Relaxed structures from a DFT study of a free-standing (001) film of 5 cation layers cut from β (C2/m) Ga2O3; indexed on a 12.2 × 3.0 × 5.8 Å cell, bare

They can include metastable forms, forms that only their symmetry keeps from distorting, and reference structures, such as a clean host or a free molecule. Many lattices were held, and may come from another functional. Learned potentials proposed many of the starting structures, and made any amorphous part.

A film (10 Ga and 15 O atoms), relaxed in r2SCAN+rVV10:
25
Lattice="3.0421 0 0 1.521 6.1232 0 0 0 27.7" pbc="T T F"
O 3.044 1.354 7.023
Ga 1.523 0.913 7.784
O 3.044 5.118 8.198
Ga 1.523 4.246 9.014
O 1.523 2.281 9.353
O 3.045 4.132 10.432
Ga 3.045 2.251 10.774
O 3.045 0.31 10.895
Ga 3.045 5.607 11.529
O 1.524 2.368 12.021
O 3.044 5.056 13.267
Ga 1.524 2.133 13.829
O 3.045 1.117 14.147
Ga 1.523 5.327 14.436
O 1.522 3.491 15.131
O 3.043 5.503 15.858
Ga 3.041 3.696 16.647
O 3.041 1.796 16.769
Ga 1.52 0.842 16.973
O 1.52 3.872 17.836
O 1.519 0.359 18.727
Ga 1.519 3.485 19.721
Ga 3.04 0.45 19.787
O 3.04 2.369 20.054
O 1.519 5.02 20.677

A film (10 Ga and 15 O atoms), relaxed in r2SCAN+rVV10:
25
Lattice="3.0421 0 0 1.521 6.1232 0 0 0 27.9" pbc="T T F"
O 1.805 0.997 6.975
Ga 0.284 0.78 7.83
O 1.808 4.925 8.279
Ga 3.329 4.031 8.832
O 3.321 2.18 9.21
O 3.348 4.171 10.686
Ga 3.343 2.337 11.151
O 0.307 0.424 11.332
Ga 3.349 5.608 11.759
O 1.823 2.512 12.285
O 3.348 5.063 13.52
Ga 1.826 2.169 14.096
O 0.305 1.156 14.373
Ga 1.828 5.352 14.667
O 1.828 3.521 15.391
O 3.35 5.538 16.102
Ga 3.353 3.733 16.899
O 3.353 1.829 17.009
Ga 1.832 0.874 17.22
O 1.832 3.905 18.089
O 1.831 0.397 18.974
Ga 0.31 0.484 20.034
Ga 1.831 3.517 19.973
O 3.352 2.402 20.306
O 1.833 5.054 20.925
